Computed values

We ran PBEsol on r²SCAN geometries on Cd on the Ta site in TaSi$_{2}$ [P6$_{2}$22] (remark: not checked against measurements) and found that its solution energy (against bulk Cd and bulk Ta) is 4.37 eV.
When an In atom (bonded to 6 O at 2.10 to 2.29 Å) in amorphous phase of In-Ga-Zn-O with 1:1:2 cation stoichiometry (pristine, quenched model 8) is calculated with DFT (r2SCAN) (remark: such values missed their lab check, which had only other elements; a learned potential made the glass), the quadrupole coupling C_Q of ¹¹⁵In is -153 MHz and the field-gradient asymmetry η is 0.78.
We ran harmonic transition-state theory on RPBE//rev-vdW-DF2 on Cl transfer from adsorbed SiCl$_{3}$I to the Si/Ti-terminated C54-TiSi$_{2}$(131) surface (unit cell with a < b < c) to give SiCl$_{2}$I* and Cl* (remark: it probably has a faster way to split; further bonds break past the saddle) and found that its log10 of the backward rate constant in s⁻¹ (300 °C, per site at unit coverages) is -2.6 and its log10 of the reaction probability per collision from the gas (300 °C) is 0.0.
We ran r²SCAN with half a core hole on an O atom (neighbours Ga at 1.79 Å (which has 3 O), Ga at 1.87 Å (4 O), Zn at 2.01 Å (4 O); 3.62 Å from the defect) at an O vacancy (charge +2; the missing O was bonded to 1 In, 1 Ga and 1 Zn; nearest metals In at 2.1 Å, Zn at 2.3 Å, Ga at 2.6 Å, Ga at 3.7 Å and Ga at 3.9 Å) in amorphous phase of In-Ga-Zn-O with 1:2:1 cation stoichiometry (remark: such values missed their lab check; a learned potential made the glass) and found that its shift of the onset of the O K-edge absorption (relative to the same atom without the defect) is -0.80 eV and its shift of the centroid of the O K-edge absorption (relative to the same atom without the defect) is -0.28 eV.